{"compound": "nickel selenide Ni2Se", "space_group": "Cmcm, orthorhombic", "method": "r²SCAN", "mass density [g/cm3]": 6.78, "E_hull (compound itself excluded from the hull) [meV/atom]": 50, "cohesive energy per atom [eV atom⁻¹]": 4.14, "D(EF) [per eV per atom]": 0.68}
{"compound": "scandium gallium nitride ScGaN2", "space_group": "Pna21, orthorhombic", "method": "r²SCAN", "mass density [g/cm3]": 4.64, "E_hull (compound itself excluded from the hull) [meV/atom]": 188, "cohesive energy per atom [eV atom⁻¹]": 5.34}
{"compound": "HgMoO4", "space_group": "P2/c", "method": "r²SCAN", "mass density [g/cm3]": 7.66, "cohesive energy per atom [eV atom⁻¹]": 4.45}
{"compound": "BaPdIn2 intermetallic", "space_group": "Cmcm, orthorhombic", "method": "r²SCAN+rVV10", "mass density [g/cm3]": 7.37, "E_hull (compound itself excluded from the hull) [meV/atom]": -2, "cohesive energy per atom [eV atom⁻¹]": 3.68, "D(EF) [per eV per atom]": 0.41}
{"compound": "RbPrO2", "space_group": "R-3m", "method": "r²SCAN", "mass density [g/cm3]": 5.56, "E_hull (compound itself excluded from the hull) [meV/atom]": -106}
{"compound": "LaNi2P2", "space_group": "P4/nmm", "method": "r²SCAN", "mass density [g/cm3]": 6.86, "E_hull (compound itself excluded from the hull) [meV/atom]": 10, "cohesive energy per atom [eV atom⁻¹]": 5.06, "D(EF) [per eV per atom]": 0.40}
{"compound": "ScGa intermetallic", "space_group": "Pm-3m, cubic", "method": "r²SCAN", "mass density [g/cm3]": 5.11, "E_hull (compound itself excluded from the hull) [meV/atom]": 52, "cohesive energy per atom [eV atom⁻¹]": 4.07, "D(EF) [per eV per atom]": 0.39}
{"compound": "Dy2NiSi2", "space_group": "C2/m", "method": "r²SCAN", "mass density [g/cm3]": 7.81, "E_hull (compound itself excluded from the hull) [meV/atom]": 6, "D(EF) [per eV per atom]": 0.48}
{"compound": "BaAu2Sn2", "space_group": "P4/nmm", "method": "r²SCAN", "mass density [g/cm3]": 9.70, "E_hull (compound itself excluded from the hull) [meV/atom]": -36, "cohesive energy per atom [eV atom⁻¹]": 3.72, "D(EF) [per eV per atom]": 0.43}
{"compound": "hcp Zr", "expt.": "density = 6.45 g/cm³ (given as specific gravity), cohesive energy = 6.32 eV per atom (standard sublimation enthalpy)", "method": "r²SCAN", "mass density [g/cm3]": 6.45, "E_hull (compound itself excluded from the hull) [meV/atom]": 12, "cohesive energy per atom [eV atom⁻¹]": 5.68, "D(EF) [per eV per atom]": 0.76}
{"compound": "alpha-BaCu2Se2", "method": "r²SCAN+rVV10", "mass density [g/cm3]": 6.59, "E_hull (compound itself excluded from the hull) [meV/atom]": -6, "cohesive energy per atom [eV atom⁻¹]": 4.24}
{"compound": "LuZr2N3", "space_group": "Immm", "method": "r²SCAN", "mass density [g/cm3]": 8.95, "E_hull (compound itself excluded from the hull) [meV/atom]": 9, "cohesive energy per atom [eV atom⁻¹]": 7.00, "D(EF) [per eV per atom]": 0.25}
{"compound": "CuInTeS", "space_group": "Cc, monoclinic", "method": "r²SCAN", "mass density [g/cm3]": 5.53, "E_hull (compound itself excluded from the hull) [meV/atom]": 26, "cohesive energy per atom [eV atom⁻¹]": 3.35}
{"compound": "Bi4As3Se", "space_group": "Pm, monoclinic", "method": "r²SCAN+rVV10", "mass density [g/cm3]": 8.55, "E_hull (compound itself excluded from the hull) [meV/atom]": 58, "cohesive energy per atom [eV atom⁻¹]": 2.83, "D(EF) [per eV per atom]": 0.36}
{"compound": "ScGaO3", "space_group": "C2/m", "method": "r²SCAN", "mass density [g/cm3]": 4.59, "E_hull (compound itself excluded from the hull) [meV/atom]": 0, "cohesive energy per atom [eV atom⁻¹]": 6.05}
{"compound": "Y2CO", "space_group": "R-3m", "method": "r²SCAN", "mass density [g/cm3]": 5.57, "E_hull (compound itself excluded from the hull) [meV/atom]": 8, "cohesive energy per atom [eV atom⁻¹]": 6.62}
{"compound": "titanium tantalum carbide TiTa2C", "space_group": "Cmmm, orthorhombic", "method": "r²SCAN", "mass density [g/cm3]": 11.60, "E_hull (compound itself excluded from the hull) [meV/atom]": 160, "cohesive energy per atom [eV atom⁻¹]": 7.45, "D(EF) [per eV per atom]": 0.59}
{"compound": "indium tin antimonide In2Sn3Sb2", "space_group": "Pnnm, orthorhombic", "method": "r²SCAN+rVV10", "mass density [g/cm3]": 7.09, "E_hull (compound itself excluded from the hull) [meV/atom]": 246, "cohesive energy per atom [eV atom⁻¹]": 2.91, "D(EF) [per eV per atom]": 0.53}
{"compound": "LaOS", "space_group": "Cmce, orthorhombic", "method": "r²SCAN+rVV10", "mass density [g/cm3]": 5.35, "E_hull (compound itself excluded from the hull) [meV/atom]": -1, "cohesive energy per atom [eV atom⁻¹]": 6.33}
{"compound": "LuPdGa2 intermetallic", "space_group": "Cmcm, orthorhombic", "method": "optB86b-vdW", "mass density [g/cm3]": 9.88, "E_hull (compound itself excluded from the hull) [meV/atom]": -32, "D(EF) [per eV per atom]": 0.38}
{"compound": "Ti2VIn intermetallic", "space_group": "P4/mmm, tetragonal", "method": "r²SCAN", "mass density [g/cm3]": 6.23, "E_hull (compound itself excluded from the hull) [meV/atom]": -29, "cohesive energy per atom [eV atom⁻¹]": 4.29, "D(EF) [per eV per atom]": 0.66}
{"compound": "Hf2GaN", "space_group": "P63/mmc", "method": "r²SCAN", "mass density [g/cm3]": 11.92, "E_hull (compound itself excluded from the hull) [meV/atom]": 47, "D(EF) [per eV per atom]": 0.29}
{"compound": "Sc2(SO4)(SeO3)2", "space_group": "P21/c, monoclinic", "system": "spin-unpolarized", "method": "r²SCAN+rVV10", "mass density [g/cm3]": 3.55, "cohesive energy per atom [eV atom⁻¹]": 5.14}
{"compound": "SrCu2GeSe4", "space_group": "Ama2, orthorhombic", "expt.": "density = 5.279 g/cm³ (orthorhombic, single crystal, from X-ray cell)", "method": "r²SCAN", "mass density [g/cm3]": 5.24, "E_hull (compound itself excluded from the hull) [meV/atom]": 12, "cohesive energy per atom [eV atom⁻¹]": 3.76}
{"compound": "calcium scandium oxide CaSc2O4", "space_group": "Pnma, orthorhombic", "expt.": "density = 3.89 g/cm³", "method": "r²SCAN", "mass density [g/cm3]": 3.93, "E_hull (compound itself excluded from the hull) [meV/atom]": -16, "cohesive energy per atom [eV atom⁻¹]": 6.75}
{"compound": "manganese vanadium oxide Mn2VO5", "space_group": "C2/c, monoclinic", "method": "r²SCAN", "mass density [g/cm3]": 4.11, "E_hull (compound itself excluded from the hull) [meV/atom]": 29, "cohesive energy per atom [eV atom⁻¹]": 5.45}
{"compound": "strontium nickel oxide SrNi4O8", "space_group": "R-3m, rhombohedral", "method": "r²SCAN+U", "mass density [g/cm3]": 4.50, "E_hull (compound itself excluded from the hull) [meV/atom]": 38}
{"compound": "CdMoTeO6", "space_group": "P-421m", "expt.": "density = 5.682 g/cm³ (tetragonal, X-ray density from lattice parameters)", "method": "r²SCAN+D4", "mass density [g/cm3]": 5.69, "E_hull (compound itself excluded from the hull) [meV/atom]": 1}
{"compound": "Co", "space_group": "Fm-3m, cubic", "expt.": "density = 8.7 g/cm³ (β, fcc (A1), 291 K), cohesive energy = 440 kJ/mol (fcc, heat of atomization at 298 K)", "method": "r²SCAN+rVV10", "mass density [g/cm3]": 9.14, "E_hull (compound itself excluded from the hull) [meV/atom]": 8, "cohesive energy per atom [eV atom⁻¹]": 4.97, "D(EF) [per eV per atom]": 0.61}
{"compound": "platinum bismuth sulfide Pt3Bi2S2", "space_group": "I213, cubic", "method": "r²SCAN+rVV10", "mass density [g/cm3]": 11.76, "cohesive energy per atom [eV atom⁻¹]": 4.56, "D(EF) [per eV per atom]": 0.19}
{"compound": "SrBe13 intermetallic", "space_group": "Fm-3c, cubic", "expt.": "density = 2.378 g/cm³ (X-ray density)", "method": "r²SCAN", "mass density [g/cm3]": 2.41, "E_hull (compound itself excluded from the hull) [meV/atom]": -55, "cohesive energy per atom [eV atom⁻¹]": 3.71, "D(EF) [per eV per atom]": 0.11}
{"compound": "potassium terbium copper selenide KTb2CuSe4", "space_group": "Cmcm, orthorhombic", "method": "r²SCAN", "mass density [g/cm3]": 5.94, "E_hull (compound itself excluded from the hull) [meV/atom]": -17}